scheelite-type BaWO4 (I41/a), started as I41/a
functional: r2SCAN
G_H: 26.13 GPa
Young's modulus (Voigt–Reuss–Hill average): 68.95 GPa
elastic constant C11: 99.30 GPa
elastic constant C12: 58.30 GPa
elastic constant C13: 44.25 GPa

MoOsTa2 (Fm-3m, no. 225), on the lattice of Ta2MoFe
functional: MACE-MPA-0 (machine-learned potential)
G_H: 166.7 GPa
Young's modulus (Voigt–Reuss–Hill average): 443.2 GPa
elastic constant C11: 708.2 GPa
elastic constant C12: 294.9 GPa
elastic constant C44: 144.4 GPa
isotropic Poisson ratio (VRH): 0.329

Pt3Y (Pm-3m, no. 221), on the lattice of YSn3
functional: r2SCAN
avg. NN distance r_NN: 3.322 angstrom
average nearest-neighbor distance at the 12-coordinate Pt site: 3.322 angstrom

MoNb2Ni (Fm-3m, no. 225)
functional: HSE06
remark: without LO-TO splitting
ω_max(Γ): 231 cm-1

FeOSe (P2_1/c, no. 14)
functional: PBEsol+DMFT
long-time d-shell moment in the paramagnet (maximum over sites): 0.157 μ_B
max. d-shell μ_inst: 1.352 μ_B

tetragonal CuO2Sr, +1.5% uniaxial strain along [001]
functional: CHGNet 0.3.0 (machine-learned potential)
volume: 13.7 Å^3/atom

ordered Sn0.4Ge0.6Se0.6Te0.4 (R-3m, no. 166)
functional: PET-MAD-S 1.6 (machine-learned potential)
remark: without LO-TO splitting
ω_max(Γ): 182 cm-1

YGaCl6 (R-3), on the lattice of BiGaCl6
functional: optB88-vdW
computed minimum direct band gap: 3.099 eV

Ni9ZnSb2 (I4/mmm), I4/mmm order with 67% unlike pairs
functional: PBEsol
polycrystalline longitudinal elastic wave velocity v_l: 5.669 km s⁻¹
speed of sound (shear waves, polycrystal): 2.980 km s⁻¹
Θ_D (elastic): 434.4 K

CaNiO3Pt3S5 (Cm, no. 8)
functional: BLYP
remark: not the ground state
magnetization M: 0.15 μB per atom

LiYbTe2 (R-3m)
functional: PBEsol
crystallographic density D_x: 6.763 g/cm^3
avg. NN distance r_NN: 2.982 angstrom
lattice parameter along the a axis: 4.222 angstrom
lattice parameter c: 20.77 angstrom
average nearest-neighbor distance at the 6-coordinate Te site: 2.989 angstrom

CoNiP (P4/nmm, no. 129), -3% biaxial strain in the (100) plane
functional: MACE-MPA-0 (machine-learned potential)
volume: 10.6 Å^3/atom